DFT results

At the r²SCAN level, monoclinic YMg11Pd(010) in C2/m (terminated by a half-occupied layer of Mg, with 2 Mg and 2 Mg beneath) shows a workfunction of 3.44 eV.

According to r²SCAN, β-TiFeH(101) in Pmma (H-terminated, with Fe beneath) has a workfunction of 4.09 eV.

At the r²SCAN level, orthorhombic Bi2CuSnS5(001) in Cmc2_1 (S-terminated, with Bi beneath) shows a workfunction of 4.26 eV.

According to r²SCAN, a (01-12) slab of rhombohedral vanadium aluminum carbide (V2AlC) in R3m (Al-terminated, with V beneath) has a workfunction of 4.27 eV.